Calculated properties

HSE06 gives an Ir-for-Ti substitution (Ir<sub>Ti</sub>) in Pb<sub>2</sub>ZrTiO<sub>6</sub> in R3m, No. 160 (remark: spin-orbit coupling matters here, and is left out; less sure for a partly filled d or f shell; the host's gap is unsure) a transition level above valence band (-1/-5) of 3.14 eV and a transition level below conduction band (-1/-5) of 0.78 eV.